amorphous SiO2 network, reaction Si-O + H2S → Si-SH + H-O of one molecule with one Si-O bond, at the bond with the lowest transition state found
functional: r2SCAN+rVV10
remark: barely checked against measurements; a learned potential made the glass; probably about 0.2 eV too low, to judge by coupled cluster on molecules
activation barrier ΔE‡ referenced to the molecule's most stable precursor state at the bond: 1.41 eV

surface decomposition of CH3C(CH)CH2* to CH3C(C)CH2* + H* on the Al termination of RuAl(100)
functional: harmonic transition-state theory on r2SCAN+rVV10//rev-vdW-DF2
remark: the same calculation in rev-vdW-DF2 missed its lab check on barriers
log10(k_f/s⁻¹) at 200 °C: 1.7
log10(k_f/s⁻¹) at 300 °C: 3.6
log10(k_f/s⁻¹) at 400 °C: 5.0
log10 of the reverse reaction rate per site in s⁻¹ at unit coverages and 300 °C: 7.1

Si(100)-(2×1), with one Cl on each dimer atom, then modified (Cl replaced by F: 5.1 per nm²), recoil ejection of F from the surface, kick along the outward normal to the F atom, which has 1 F-Si bond to the surface and lies 0.42 Å below the highest atom, 1.18 nm² cell at 0 K, one trajectory after a recoil of 6.879 eV
functional: r2SCAN molecular dynamics
local magnetic moment in the atomic spheres of the F at 6.75 fs: 0.00 μ_B
local magnetic moment in the atomic spheres of the F at 14.92 fs: 0.00 μ_B
local magnetic moment in the atomic spheres of the F at 25.41 fs: 0.35 μ_B
local magnetic moment in the atomic spheres of the F at 36.51 fs: 0.50 μ_B
local magnetic moment in the atomic spheres of the F at 52.93 fs: 0.57 μ_B

Si-N hydrolysis in Si(NH2)2F-NHSiH3 (SiN cluster model, aqueous, F⁻-assisted), 3 further explicit waters, etchant at 1 mol/L, associative path
functional: LC-ωPBE-D3(BJ)/SMD//B3LYP-D4
remark: this method missed its lab check; probably overstates the barrier, as another protonated group would leave first; ωB97M-V's Si-N barriers are far below those from measured etch rates
Gibbs free energy barrier at 25 °C (largest rise from the reactants or any preceding minimum): 65.6 kJ/mol
log10 k (Eyring, per bond, k in s⁻¹, 25 °C, 1 M etchant): 1.3

Se vacancy near the interface of h-BN on monolayer WSe2, 1.6 Å into the monolayer WSe2 from interface 2, at a site bonded to 3 W
functional: HISS
remark: one site in one model; includes a wider rearrangement of the stack; not converged with the cell's size; the same calculation in HSE06 missed its lab check
U_eff (q = -1): 0.92 eV

amorphous Si3N4 with 4.3×10¹⁴ cm⁻² NH2 and 4.3×10¹⁴ cm⁻² NH, reaction Ru(chd)(CO)3 → RuC9H8O3(NH2)* (in which the surface's Si-N bond parts, with what it took from the surface in brackets; Ru(chd)(CO)3 = tricarbonyl(1,3-cyclohexadiene)ruthenium) at a full inhibitor layer of acetic acid (bound by AcOH + NH2* → C2H3O2* + NH3; 4.3 per nm²), less one molecule per cell,, 1.16 nm² cell
functional: HSE06-D3(BJ)//r2SCAN+rVV10
remark: not checked against measurements; its edge-sharing tetrahedra may be unusually reactive; one patch of a glass that a learned potential made; the slab has a lower form
transition-state energy referenced to the reactants at infinite separation: 0.57 eV
activation energy E_a referenced to the adsorbed state: 1.32 eV
change in transition-state energy on inhibition, inhibited minus uninhibited, most favourable site on each surface: -0.23 eV
reaction energy from the separated reactants to the adsorbed products: -0.92 eV

gaseous triisopropylgallium (Ga(iPr)3), Ga atom (bonded to 3 C), isolated molecule
functional: HSE06 ΔSCF on r2SCAN+rVV10 geometries
remark: its lab check passed, but lacked some of these elements
Ga 2p3/2 binding energy shift relative to Ga bonded to 3 C in gas-phase trimethylgallium: -0.63 eV

gaseous BOF, name: fluorooxoboron
functional: ωB97M-V without VV10//ωB97X-D3(BJ)
remark: not checked against measurements
mean static electronic polarisability: 2.51 Å3

V + Ta system (two neutral atoms in free space), lowest electronic state found, classical scattering by the repulsive part of the potential, by centre-of-mass energy
functional: scalar-relativistic r2SCAN
remark: not checked against measurements
momentum-transfer cross section at 100 eV: 3.83 Å²
momentum-transfer cross section at 300 eV: 2.54 Å²
momentum-transfer cross section at 1000 eV: 1.48 Å²
momentum-transfer cross section at 3000 eV: 0.801 Å²

4H-SiC (P63mc) with Te on 2.78% of the C sites (1.3×10²¹ cm⁻³), periodic array of neutral dopants, site beside 4 Si (hexagonal), at the undoped r2SCAN lattice, site symmetry m, no spin-orbit coupling
functional: TASK on r2SCAN geometries
remark: not checked against measurements
calculated bandgap of the undoped material: 2.955 eV

TiSi2(010) (C49 phase) with a clean, flat Si-terminated surface, cut with its top layer 1.99 Å above the next (Ti) layer, primitive surface cell
functional: LAK + Boltzmann transport
remark: the same calculation in r2SCAN missed its lab check on pure metals
complement of the specularity parameter, 1 - p (0 for specular scattering): 0.066
dρ/d(1/t) per surface in the thick-film limit, averaged over transport directions: 1.52 μΩ cm nm
(ρ_film − ρ_0)·t/2 for a thick film with two identical surfaces, j ∥ [100]: 2.54 μΩ cm nm
(ρ_film − ρ_0)·t/2 for a thick film with two identical surfaces, j ∥ [001]: 0.50 μΩ cm nm
1 - p, unrelaxed (0 for a specular surface): 0.048
(ρ_film − ρ_0)·t/2 for a thick film with two identical, totally diffuse surfaces: 22.89 μΩ cm nm

AlB2-type TaB2 (space group P6/mmm, no. 191), r2SCAN structure
functional: GGA-PBEsol
⟨v_F⟩: 9.78 ×10⁵ m/s

SiMe2(NMe2)2 adsorbed on bare monoclinic ZrO2(-111), coverage 0.75 per nm², intact
functional: RPBE-D3//r2SCAN+rVV10
remark: not checked against measurements
adsorption energy E_ads (negative = exothermic): -1.61 eV

an adatom of Cr on free-standing monolayer h-BN
functional: r2SCAN+rVV10
remark: such values missed their lab check
(+1/0) level relative to the valence band maximum: 1.09 eV
absolute (+1/0) transition level (vacuum level = 0): -4.95 eV

the reaction IrF2* + H* → IrF* + HF* on Ir(211)
functional: rev-vdW-DF2
remark: this method puts whole depositions too far uphill
reaction energy E_rxn, non-interacting separate adsorbates: 0.04 eV

Zn/O co-substituted zinc-blende GaN with cation-site Zn and anion-site O fractions of 2.08% and 2.08% respectively, stress-free, one quasi-random Ga47ZnN47O cell
functional: r2SCAN+rVV10
volume per cation site: 22.65 Å3